Calculated properties

Within evGW0@PBEsol, orthorhombic AlB₂P₃ (Pmm2, orthorhombic) is found to have a calculated widest band gap in the vicinity of the Fermi level of 1.099 eV and a calculated E_LUMO − E_HOMO of 1.099 eV. Nitrogen at the oxygen position (3-fold site) in orthorhombic Rb₂H₂SeO₂Cl₄ (Cmc2₁, orthorhombic) (1 in every 8 substituted) was studied in DFT (PBEsol) (remark: doubtful: the cell's symmetry or starting geometry may have kept it from a lower structure), where its calculated widest band gap in the vicinity of the Fermi level equals 2.638 eV and its calculated E_LUMO − E_HOMO equals 0.035 eV.